Computed values

Zn2GeSiN4 in I-4, temperature: 600, bands: hse06, doping: 21
functional: r²SCAN's bands fitted to HSE06's (with spin-orbit coupling)
HSE06+SOC band gap of the bands used (negative for band overlap): 4.00 eV

As₂S₃ (arsenic trisulfide) in #166, temperature: 600, bands: hse06, doping: 21
functional: r²SCAN's bands fitted to HSE06's (with spin-orbit coupling)
HSE06+SOC band gap of the bands used (negative for band overlap): 1.22 eV

Ac₂BiO₂ in #64, temperature: 300, bands: hse06, doping: 20
functional: r²SCAN's bands fitted to HSE06's (with spin-orbit coupling)
HSE06+SOC band gap of the bands used (negative for band overlap): 0.31 eV

AgScOSe in #129, temperature: 600, bands: hse06, doping: 21
functional: r²SCAN's bands fitted to HSE06's (with spin-orbit coupling)
HSE06+SOC band gap of the bands used (negative for band overlap): 1.96 eV

Sb₂Se₃ (antimony selenide) in #164, temperature: 600, bands: hse06, doping: 19
functional: r²SCAN's bands fitted to HSE06's (with spin-orbit coupling)
HSE06+SOC band gap of the bands used (negative for band overlap): 0.31 eV

CsLaTe2 in R-3m, temperature: 600, bands: hse06, doping: 21
functional: r²SCAN's bands fitted to HSE06's (with spin-orbit coupling)
HSE06+SOC band gap of the bands used (negative for band overlap): 1.91 eV

AgBiTe2 in R3m, temperature: 300, bands: hse06, doping: 20
functional: r²SCAN's bands fitted to HSE06's (with spin-orbit coupling)
HSE06+SOC band gap of the bands used (negative for band overlap): 0.17 eV

Ag₃SbTe₄ in #121, temperature: 300, bands: hse06, doping: 20
functional: r²SCAN's bands fitted to HSE06's (with spin-orbit coupling)
HSE06+SOC band gap of the bands used (negative for band overlap): 0.02 eV

kesterite copper zinc silicon sulfide, temperature: 600, bands: hse06, doping: 21
functional: r²SCAN's bands fitted to HSE06's (with spin-orbit coupling)
HSE06+SOC band gap of the bands used (negative for band overlap): 2.97 eV

Sb4Te3Se3 in R3m, temperature: 600, bands: hse06, doping: 20
functional: r²SCAN's bands fitted to HSE06's (with spin-orbit coupling)
HSE06+SOC band gap of the bands used (negative for band overlap): 0.13 eV

cubic lithium antimonide, temperature: 600, bands: hse06, doping: 21
functional: r²SCAN's bands fitted to HSE06's (with spin-orbit coupling)
HSE06+SOC band gap of the bands used (negative for band overlap): 0.98 eV

CaPbSnTe₃ in #107, temperature: 600, bands: hse06, doping: 19
functional: r²SCAN's bands fitted to HSE06's (with spin-orbit coupling)
HSE06+SOC band gap of the bands used (negative for band overlap): 0.47 eV

Ca₃PbTe₄ in #47
functional: r²SCAN's bands fitted to HSE06's (with spin-orbit coupling)
HSE06+SOC band gap of the bands used (negative for band overlap): 1.69 eV

Pd₃SnO₈ in #14, temperature: 900, bands: hse06, doping: 19
functional: r²SCAN's bands fitted to HSE06's (with spin-orbit coupling)
HSE06+SOC band gap of the bands used (negative for band overlap): 1.73 eV

LaScPd₂Bi₂ in #160, temperature: 300, bands: hse06, doping: 20
functional: r²SCAN's bands fitted to HSE06's (with spin-orbit coupling)
HSE06+SOC band gap of the bands used (negative for band overlap): 0.17 eV

Sr3SnI2 in C2/m, temperature: 900, bands: hse06, doping: 19
functional: r²SCAN's bands fitted to HSE06's (with spin-orbit coupling)
HSE06+SOC band gap of the bands used (negative for band overlap): 0.71 eV